rhombohedral Hf<sub>2</sub>ZrN<sub>2</sub> (space group R3m, rhombohedral) (at 10 GPa) was studied in r²SCAN-L, where its density of states within about 0.2 eV of the Fermi level equals 0.323 states/eV per atom.